DFT results

LaMnZn$_2$ (No. 123), -2% [100] uniaxial strain / GGA-PBEsol / density of electronic states g(E) within roughly 0.2 eV on either side of the Fermi level: 0.776 states/eV per atom / spin polarization near the Fermi level: -9.91 % / largest local spin magnetic moment μ$_{spin}$: 3.315 μ_B / total energy per atom referenced to zero strain: 0.632 meV per atom / uniaxial stress (tension positive): -0.533 GPa
ScAlO$_3$ (scandium aluminate) (No. 8) / GGA-PBEsol / density ρ: 3.828 g/cm3 / mean distance to the closest neighbouring atom: 1.877 Å / cell parameter a: 11.76 Å / b-axis lattice constant: 3.087 Å / c-axis lattice parameter: 5.753 Å / conventional unit cell angle β: 94.53 ° [measured: ScAlO3 (perovskite, Pnma): density 4.28 g/cm³]
GaAlSbBi (Pmm2) / PET-MAD-S 1.6 (machine-learned potential) / G$_H$: 25.70 GPa / aggregate Young's modulus Y (VRH): 65.14 GPa / Hill-averaged Poisson ratio: 0.267 / longitudinal wave velocity of the polycrystalline aggregate: 3.740 km s⁻¹ / aggregate shear-wave velocity V$_S$: 2.108 km s⁻¹ / Debye temperature from elastic constants: 223.0 K
InGaS$_2$, sheet / GGA-PBEsol / mean distance to the closest neighbouring atom: 2.433 Å / out-of-plane distance between the outermost atoms: 4.926 Å / cell parameter a: 3.701 Å / mean distance between the sulfur site and the 3 closest atoms: 2.433 Å
Zn$_3$InGaO$_6$ (No. 160), +1.5% [0001] uniaxial strain / GGA-PBE / mean ε$_{trans}$: -0.441 %
RuAg (No. 65), fixed CoAg cell / GGA-PBEsol / mean distance to the closest neighbouring atom: 2.609 Å / mean distance between the ruthenium site and the 14 closest atoms: 2.802 Å
t-hafnia / PW91 (remark: doubtful: it includes the strain energy of another functional's geometry) / energy difference ΔE with respect to the fluorite structure: -26.41 meV per atom
Ag$_2$MgHgAs$_2$S$_6$ (No. 1) / PET-MAD-S 1.6 (machine-learned potential) / volume per atom: 22.5 A^3/atom